At the r2SCAN + transition-state theory with a kT/h prefactor level, a threefold-coordinated Ge atom with one dangling bond and three Ge neighbours, near the interface between GeO$_{2}$ and Ge(001) (1.5 Å into the Ge from interface 2, total charge 0, reaction: Ge-H → H in one of that atom's back bonds) (remark: one path at one site in one model; not checked against measurements) shows a log10 of the forward rate constant (s⁻¹) from the ZPE-corrected barrier at 125 °C of -4.3, a log10 of the forward rate constant (s⁻¹) from the ZPE-corrected barrier at 400 °C of 3.0, a log10 of the reverse-reaction rate per second with zero-point vibrational energy correction, 125 °C of 9.7 and a log10 of the reverse-reaction rate per second with zero-point vibrational energy correction, 400 °C of 11.3.
At the r2SCAN+rVV10 level, the band of the As-H stretch of AsH2 bonded to Si (the higher in wavenumber of 2 such; one mode per cell) at the reacting site after the step AsH3(g) → AsH2* + H* (at the two atoms of one dimer (bare Si and bare C)) on clean, 2×1-reconstructed (001) face of silicon (A$_{cell}$ = 2.4 nm²) (remark: the product may have lower forms) shows an average length of the stretching bonds of 1.522 angstrom and a k$_{∥}$ (Cartesian, interatomic, along the bond) of 16.7 eV/Å².